Q: What does DFT (LDA) give for W₂Ge₃C₅ [#119]?
A: The volume is 12.2 Å³/atom.

Task: estimate the PBE+U result for V₂ZrSrO₈ [#12].
Answer: volume 16.2 Å³/atom

Task: estimate the DFT-PBEsol result for ordered Cs₀.₅K₀.₅Br [#164] (+1.5% biaxial strain in the (0001) plane, other dimensions held).
Answer: static dielectric constant 6.1

Task: estimate the MS2 result for SnAuCe [#186] (+2% uniaxial strain along [0001]).
Answer: density of states within about 0.2 eV of the Fermi level 2.023 states/eV per atom, spin polarisation near the Fermi level 95.61 % and largest spin moment on one atom 0.782 μB

Task: estimate the Stillinger-Weber (force field) result for Zn₅SSe₃Te [#44] (+3% biaxial strain in the (001) plane).
Answer: volume 24.0 Å³/atom

Q: What does DFT-PBE give for body-centered cubic Nb?
A: The bulk modulus is 170 GPa.
As measured, it has a bulk modulus of 170 GPa (bcc).

Q: What does DFT-PBEsol give for WZ AlAs (on the lattice of GaAs)?
A: The bulk modulus is 76 GPa.
When unstrained AlAs (zincblende, F-43m) is measured, the bulk modulus is 74 GPa.

Task: estimate the DFT-PBEsol result for LiSbTe₂ [#164] (-1% uniaxial strain along [0001]).
Answer: lowest optical phonon at the zone centre (negative if imaginary) 72.23 cm⁻¹

Task: estimate the DFT-PBE result for AlIrTi [#156].
Answer: elastic constant C13 109.3 GPa, elastic constant C33 317.6 GPa, elastic constant C44 39.25 GPa, Poisson's ratio (Hill average) 0.351, longitudinal speed of sound in a polycrystal 4.929 km/s and transverse speed of sound in a polycrystal 2.363 km/s

Q: What does optB88-vdW give for ReNbS₂Se₂ [#160]?
A: The density of states within about 0.2 eV of the Fermi level is 0.734 states/eV per atom.

Q: What does AM05 give for AuLi₂ [#140]?
A: The formation energy is -0.35 eV/atom.

Q: What does DFT-PBEsol give for ordered Ta₀.₅Nb₀.₅P₄ [#123]?
A: The formation energy is -0.32 eV/atom.

Task: estimate the DFT (LDA) result for a sheet of LiSbBr4.
Answer: electron affinity 4.83 eV

Q: What does DFT (LDA) give for Pb3C2Ge [P3m1] (at 1 GPa)?
A: The lattice constant a is 3.647 Å, the lattice constant c is 22.01 Å, the density is 9.406 g/cm³, the mean distance to the nearest neighbour is 2.395 Å, the shortest distance from Ge to its first shell of neighbours is 2.745 Å and the longest distance from Ge to its first shell of neighbours is 3.169 Å.

Task: estimate the DFT-r2SCAN result for ordered MgS₀.₅Se₀.₅ [#46].
Answer: theoretical band gap 3.42 eV

Task: estimate the PBEsol+D3(BJ) result for SiPCl [#1] (-0.8% uniaxial strain along [001]).
Answer: theoretical smallest direct gap 0.826 eV